First-principles data

| formula | space group | system | functional | remark | result |
|---|---|---|---|---|---|
| non-crystalline Ga-Zn oxide of metal composition Ga:Zn = 1:2 | - | Ga atom (bonded to 4 O; 3.17 Å from the defect) at interstitial H (charge -1; as H on metal; nearest metals Zn at 1.6 Å, Zn at 1.8 Å, Ga at 3.2 Å, Ga at 3.4 Å and Zn at 3.5 Å) | DFT (r2SCAN) | such values missed their lab check; a learned potential made the glass; usually not the lowest form at this charge; includes a lasting rearrangement of the glass | quadrupole coupling C_Q of ⁷¹Ga 23.7 MHz; field-gradient asymmetry η 0.02 |
| Mg3CdTe4 | No. 215 | Pd-for-Mg substitution, an ordered alloy | hybrid DFT (HSE06) | - | emission width at 300 K (electron capture at charge 0) 0.26 eV |
| diffusion of the pair of substitutional B and a vacancy on Si sites along the (114)[1-10] symmetric tilt grain boundary in C11b MoSi2 | - | - | DFT-PBEsol | not checked against measurements | segregation energy from the same defect in bulk MoSi2 (negative if bound) -3.40 eV |
| SiO2(101) (α-cristobalite, 4.9 single silanols/nm²) | - | band of the Si-O stretch of OH bonded to Hf and Si (one mode per cell) at the reacting site before the step O-HfBr3* + H → O-HfBr2* + HBr (earlier: HfBr4 binds at O-H and loses Br as HBr), 1.6 nm² cell | rev-vdW-DF2 | - | mean length of the stretching bonds 1.689 Å |
| AlCl2I adsorbed on the ZrAl3(110) surface, D0₂₃ structure, Al-terminated | - | - | detailed balance with unit sticking on optB88-vdW//rev-vdW-DF2 | the same calculation in rev-vdW-DF2 missed its lab check on binding energies | log10 of the desorption rate constant in s⁻¹ (200 °C) -6.7; log10 of the desorption rate constant in s⁻¹ (300 °C) -2.6; log10 of the desorption rate constant in s⁻¹ (400 °C) 0.3 |
| AlN | P63mc | Cr on Al's site at the threading screw (c-type) dislocation, Burgers vector [0001], line along [0001], lowest core structure found, one defect per 10.0 Å of line | DFT (r2SCAN) | not checked against measurements | transition level above the bulk valence band (+1/0, at the core) 1.62 eV; transition level above the bulk valence band (0/-1, at the core) 2.31 eV; transition level above the bulk valence band (-1/-2, at the core) 3.21 eV; transition level above the bulk valence band (+2/+1, in the bulk) 0.00 eV; transition level above the bulk valence band (+1/0, in the bulk) 2.23 eV; transition level above the bulk valence band (0/-1, in the bulk) 3.27 eV |
| OH⁻ attack on a Si(OH)F2-OSiH3 cluster representing SiO2 with Si–O bond rupture in aqueous medium | - | 4 further explicit waters, etchant at 1 mol/L, associative path | ωB97M-V/C-PCM//B3LYP-D4 | this method missed its lab check; in ωB97M-V/SMD it lies below a neighboring minimum, so is no barrier from that side | Gibbs energy of the second transition state relative to the separated reactants (2 H transfers, 25 °C) 4.5 kJ/mol |
| gas-phase dissociation SbCl3(thf)⁺ → SbCl2(thf)⁺ + Cl | - | thf: tetrahydrofuran | ωB97M-V//ωB97X-D3(BJ) | not checked against measurements | dissociation energy at 0 K 0.74 eV |
| pristine (0001) facet of β-phase Si3N4 | - | surface N atom (bonded to Si, and to C of the adsorbate; 1.3 Å above the adsorbate-free surface's top heavy atom) beside reacted CF4 (split into CF2 (on N) and 2 × F (on Si)), coverage 0.67 per nm² | HSE06 ΔSCF on r2SCAN+rVV10 geometries | its lab check passed, but had no case like this; the surface is metastable, as it has a lower form; other products may be lower | core-level N 1s binding energy (from the vacuum level of the adsorbate-free surface, calibrated to one measured line) 404.18 eV; core-level N 1s binding-energy shift (relative to the substrate's own line) 1.52 eV |
| amorphous mixed oxide of indium, gallium and zinc in the atomic proportions 2:1:2 | - | O atom (bonded to 1 In and 3 Zn; 3.11 Å from the defect) at an O vacancy holding one H (charge -1; as H on metal; the missing O was bonded to 2 In and 2 Zn; nearest metals In at 2.0 Å, Zn at 2.0 Å, In at 2.1 Å, Zn at 2.3 Å and Ga at 3.4 Å) | DFT (r2SCAN) | not checked against measurements; a learned potential made the glass; it may ionize in a larger cell; metals trap two of the electrons, and in HSE06 such forms are almost never as stable as charge +1; without the cell's charged background, about 0.2 eV higher per unit of positive charge; with the core hole its sign may differ | initial-state O 1s binding-energy shift (relative to its element's mean in the defect-free film) 0.19 eV; initial-state O 1s binding-energy shift (relative to the same atom without the defect) -0.24 eV |
| Si dangling bond (backed by two C and one O) with added H near the interface of SiO2 on 3C-SiC(001) | - | 0.8 Å into the 3C-SiC from interface 1 | HISS | one site in one model; a lower structure may be missing; the same calculation in HSE06 missed its lab check | passivation reaction energy (negative if exothermic) exchanging atoms with H2 molecules (Fermi level at mid-gap of 3C-SiC) -0.66 eV |
| a Si dangling bond (backed by three O) near the interface of SiO2 on Si0.75Ge0.25(001) strained to Si | - | 3.6 Å into the amorphous SiO2 from interface 2, total charge 0, reaction: Si• + HF → Si-F + H | DFT (r2SCAN) | one path at one site in one model; not checked against measurements | reaction energy from separated reactants to separated products -1.05 eV |
| bare Ru(0001) substrate | - | ordered monolayer of the phosphonic acid C6H2F5O3P (R-PO(OH)2 → RPO3H* + ½ H2, R = pentafluorophenyl), 3.17 molecules per nm², 2 per cell | optB88-vdW on rev-vdW-DF2 geometries | this kind of calculation missed its lab check; such changes were mostly too negative; noisy by about 0.05 eV | change in work function on coating -0.74 eV |
| amorphous InGaZnO4 of low density (5.53 g/cm³) | - | In atom (with a share of the trapped electrons; neighbours O at 2.14, 2.21, 2.22 and 2.36 Å; H at 1.96 Å; nearest metal Zn at 2.80 Å; 1.93 Å from the defect) at an O vacancy with one H 2.2 Å away (charge -1; as H on metal; the missing O was bonded to 2 In and 1 Ga; the metals nearest to the vacant site are In at 1.4 Å, In at 1.9 Å, Ga at 2.9 Å, Zn at 3.0 Å and Ga at 3.1 Å) | DFT (r2SCAN) | such values missed their lab check, which had only other elements; a learned potential made the glass; it may ionize in a larger cell; metals trap two of the electrons, and in HSE06 such forms are almost never as stable as charge +1 | quadrupole coupling C_Q of ¹¹⁵In 141 MHz; field-gradient asymmetry η 0.52 |
| NiSi2 | No. 225 | Ag diffusion by exchange with a vacancy, starting from Ag on Ni's site and a vacancy of Ni, whose lowest pair has Ag moved to Si's site, rich limits set by the pure elements or spontaneous vacancies, ignoring other compounds | RPBE on r2SCAN geometries | the same calculation in r2SCAN missed its lab check; an upper bound; diffusion in real samples may be far faster | activation energy of diffusion with equilibrium vacancies (Ni-rich) 4.47 eV; activation energy of diffusion with equilibrium vacancies (Si-rich) 3.53 eV |
| reactant complex (RC) of the protolysis In(CH3)(OH)2(g) + H2O(g) → In(OH)3(g) + CH4(g) | - | singlet | PW6B95-D3(BJ)//ωB97X-D3(BJ) | not checked against measurements | enthalpy at 298 K relative to the separated reactants -57.5 kJ/mol |
| near-interfacial N-centered dangling bond (back-bond atoms: 2 Si) in a nitrided-SiO2-on-Si(110) structure | - | 0.3 Å into the amorphous SiO2 from interface 2, total charge -1, reaction: N-H + H in a bond of the channel → bare N + H2 | DFT (r2SCAN) | one path at one site in one model; the bonds that change differ from those named; only H's modes are counted; not checked against measurements | zero-point correction to the forward barrier (with hydrogen) -0.143 eV; zero-point correction to the forward barrier (with deuterium) -0.101 eV; zero-point correction to the reverse barrier (with hydrogen) -0.002 eV; zero-point correction to the reverse barrier (with deuterium) -0.001 eV; zero-point correction to the reaction energy (with hydrogen) -0.141 eV; zero-point correction to the reaction energy (with deuterium) -0.100 eV |
| hydrogen-free diamond(100) (2×1) symmetric-dimer surface | - | C atom (bonded to H and 2 C, and to C of the surface) of intact adsorbed acetylacetone (enol), coverage 0.99 per nm² | PBEsol ΔSCF on r2SCAN+rVV10 geometries | at best metastable, as a reacted form is lower | core-level C 1s binding energy (from the vacuum level of the adsorbate-free surface, calibrated to one measured line) 290.35 eV; core-level C 1s binding-energy shift (relative to the substrate's own line) -0.71 eV |
| TiN(111)/o-Hf0.5Zr0.5O2/TiN(111) heterostructure with extra O at an areal density of 5.6 nm⁻² | - | Zr atom (bonded to 5 O at 2.01 to 2.19 Å; 2.1 Å from the defect's centre; 3.0 Å into the orthorhombic Hf0.5Zr0.5O2 from the electrode's outer plane that the polarization points away from) at an O vacancy (4.0 Å into the orthorhombic Hf0.5Zr0.5O2 from the electrode's outer plane that the polarization points away from) in a stack | PBEsol ΔSCF on r2SCAN geometries | atoms' shifts narrowly missed their lab check; one small model of the interface; the oxide has a head-to-head domain wall; without the defect, a final state screened by an electron from the metal, up to 1 eV under the poorly screened one; a final state screened by an electron from the metal, up to 1 eV under the poorly screened one | core-level Zr 3d binding-energy shift (relative to the same atom without the defect) -0.54 eV; initial-state part of the Zr 3d shift (relative to the same atom without the defect) -0.36 eV; final-state (screening) part of the Zr 3d shift (relative to the same atom without the defect) -0.18 eV |
| In2O3 (Ia-3) with As on 3.12% of the In sites (9.5×10²⁰ cm⁻³) | - | periodic array of neutral dopants, site beside 6 O, at the undoped r2SCAN lattice, site symmetry 1, no spin-orbit coupling | LAK on r2SCAN geometries | not checked against measurements; another form is close in energy, and other methods may prefer it; the conduction band edge is ill-defined | shift on doping of the lowest level into which the conduction band edge splits -0.798 eV; spectral weight of the lowest level into which the conduction band edge splits 38 %; shift on doping of the second-lowest level into which the conduction band edge splits 0.415 eV; spectral weight of the second-lowest level into which the conduction band edge splits 59 % |
| oxygen interstitial near the heterointerface of an amorphous Al2O3 film on amorphous In3GaZn2O8 | - | 2.4 Å into the amorphous In3GaZn2O8 from interface 1, bonded to 2 Ga + 1 O at charge +2, bonded to 2 Ga + 1 Zn at charge -2 | hybrid DFT (HSE06) | one site in one model; the defect moves or rebonds away from this site; its depth differs with its charge; this method missed its lab check | effective correlation energy U (charge 0) 1.14 eV |
| Co in place of one Cu atom 5.4 Å below the Cu(100) surface | - | - | rev-vdW-DF2 | a lower magnetic state may have been missed | height of Co above the clean surface's top atoms -5.37 Å; displacement of Co from the lattice site 0.01 Å; distance from Co to the nearest Cu 2.53 Å; Bader charge of Co -0.01 e; largest displacement of a host atom 0.03 Å |
| GaAl3P4 | No. 215 | Rh-for-Ga substitution, an ordered alloy | DD-RSH-CAM | a charge may not be stable | highest stable charge 2 e; lowest stable charge -2 e |
| aminated monoclinic HfO2(001) (bridging NH2: 3.8 nm⁻², bridging OH: 3.8 nm⁻²) | - | N atom (bonded to 2 C, and to Hf of the surface) of intact adsorbed pyridine, coverage 0.95 per nm² | r2SCAN ΔSCF on r2SCAN+rVV10 geometries | not checked against measurements; the surface is metastable, as it has a lower form | core-level N 1s binding-energy shift (relative to N bonded to 2 C in gaseous pyridine) -0.14 eV; initial-state part of the N 1s shift (relative to N bonded to 2 C in gaseous pyridine) 1.28 eV; final-state (screening) part of the N 1s shift (relative to N bonded to 2 C in gaseous pyridine) -1.42 eV |